Computed values

Crystal	Space group	Case	Method	Result
Ni₄TaNb₃Sb₄O₂₄	P2	-	r²SCAN+U	bulk modulus B 195 GPa
U₂V₂C₃	C2/m	(001) face	DFT (r2SCAN)	WF 2.84 eV
Zr₂Nb₄In	I4/mmm	-	r²SCAN+rVV10	shear modulus 21 GPa; elastic modulus (E) 60 GPa
Rh11VO18	Pc	-	r²SCAN+U	maximum on-site magnetic moment 1.48 μ_B; saturation magnetic polarisation Js 0.00 T; lowest energy among non-FM spin configurations, referenced to FM -1 meV per magnetic atom
cinnabar-type mercury selenide	P3₂21	-	at 0 K, r²SCAN+D4	maximum clamped electro-optic figure of merit n³r 127.3 pm/V; clamped n³r/ε in the optimal direction (ε parallel to the applied field) 6.93 pm/V; largest linear electro-optic coefficient at constant strain 4.90 pm/V
HgCdZn	Fmmm	-	r²SCAN+rVV10	bulk modulus B 61 GPa
LiHf₃N₄	I4̄3m	-	r²SCAN, from the optical spectrum	conduction-electron plasma energy 3.43 eV
HfTeS	P3̄m1	-	DFT (r2SCAN)	mean atomic volume 27.6 A^3/atom